DFT results

compound, system, functional, remark, result
α-cristobalite SiO2(101) with 4.9 NH2 per nm², "band of the antisymmetric Hf-Cl stretch of Cl bonded to Hf (one mode per cell) at the reacting site after the step N-H* + HfCl4 → N-HfCl3* + HCl, 1.6 nm² cell", rev-vdW-DF2, one of several forms of this termination; the product may have lower forms, mean internuclear distance r of the bonds taking part in the stretch 2.420 Å
Si(100)-(2×1):H with one H bonded to each Si of every dimer, "band of the antisymmetric C-H stretch of CH3 bonded to Si (6 modes per cell) at the reacting site after the step Si-H* + SiMe3(NMe2) → Si-SiMe3* + HNMe2, cell area 1.2 nm²", r2SCAN+rVV10, the product may have lower forms, mean internuclear distance r of the bonds taking part in the stretch 1.093 Å; bond-parallel Cartesian force constant k_∥ between the two bonded atoms 30.2 eV/Å²